Simulation summary

| Formula | Symmetry | Case | Theory | Remark | Result |
|---|---|---|---|---|---|
| LiSn | No. 10 | geometry optimized at the r²SCAN level, axis convention b < a < c | r2SCAN + SOC | - | ⟨vF⟩ 11.7 ×10⁵ m/s |
| polar orthorhombic (Pca21) ZrO2 with Sc on 6.25% of the cation sites and compensating vacancies on 1.56% of the O sites | - | (001) film at -1% biaxial strain, one quasi-random Zr30Sc2O63 cell, uniform polarization reversal with the polar and spacer layers swapping roles | LDA | the same calculation in r2SCAN+rVV10 missed its lab check; real films switch at far lower fields | Ec,int from the path's maximum slope, forward direction 8.7 MV/cm; intrinsic switching field from the maximum slope of the energy path, backward 7.3 MV/cm |